Computed values

At the PBEsol ΔSCF on r2SCAN+rVV10 geometries level, a C atom (bonded to 2 H, C and Ru, and to 3 Mo of the surface) of intact adsorbed (2,4-dimethylpentadienyl)(ethylcyclopentadienyl)ruthenium on adsorbate-free Mo (110) facet (adsorbed at an areal density of 0.89/nm²) (remark: its lab check passed, but had no case like this; partly dissociated, with a bond stretched by over 18%) shows a C 1s core-level binding energy (CLBE, Fermi-level reference, aligned to one measured peak) of 285.07 eV.
According to PBEsol ΔSCF on r2SCAN+rVV10 geometries, a Cl atom (bonded to Ta; Cl-Ta 2.31 Å; one of 4 alike) of intact adsorbed TaCl5 on amorphous SiO2 with 4.1 Si-CH3 per nm² (coverage 0.69 per nm²) (remark: not checked against measurements; one small patch, and a learned potential made the glass) has a Cl 2p3/2 binding energy shift vs. Ta-bonded Cl in gaseous TaCl5 (Cl–Ta bond length 2.27 Å) of -2.13 eV.
At the ωB97X-D3(BJ) level, the gas-phase ligand exchange ScCl3 + Zn(C2H5)2 → Sc(C2H5)Cl2 + Zn(C2H5)Cl shows an entropy change of the reaction at 298 K and 1 bar of 9.4 J/(mol K) and a vibrational zero-point term in Δ_rH of -2.8 kJ mol⁻¹.
According to DD-r2SCAN, Re replacing Ga (Re_Ga) in wurtzite GaN in P63mc, no. 186 (N↑ − N↓ equivalent to 1 μB at q = +3 and 2 μB at q = +2) (remark: such values missed their lab check) has a full width at half maximum of the emission band at 0 K for electron capture at charge +3 of 0.46 eV.